* CaCeNb<sub>2</sub>O<sub>8</sub> [I-4]: r2SCAN shifted to the HSE06 gap threshold energy for direct absorption of 1 per micrometer 3.26 eV, calculated blueshift of the absorption onset from the bandgap 0.04 eV, threshold energy for direct absorption of 10 per micrometer 3.36 eV, direct absorption coefficient at 589 nm 0.00 per μm, η<sub>max</sub> of an ideal 0.5 μm thick solar cell (direct transitions only) 2.5 %
* NiPd<sub>2</sub>Pt<sub>2</sub> [I4/mmm]: r²SCAN Pd quadrupolar coupling constant C<sub>Q</sub> (absolute value) 15.8 MHz, highest Pd NQR frequency 4.75 MHz